Simulation summary

free-standing ZrO2 slab (parent phase: polar orthorhombic Pca21, orientation: (011), cation layers: 12), polar c axis, bare surfaces by r2SCAN+rVV10 (remark: not checked against measurements; it may have no barrier to the lower form; only metastable) => mean bond length of O bound to 2 cations (at the polarization's negative face) 2.01 Å, mean Bader charge of O bound to 2 cations (at the polarization's negative face) -1.25 e, mean bond length of O bound to 3 cations (at the polarization's negative face) 2.12 Å, mean Bader charge of O bound to 3 cations (at the polarization's negative face) -1.32 e